Q: What does PET-OMAD-S (machine-learned potential) give for BiSb in No. 194?
A: The B_0 is 48 GPa.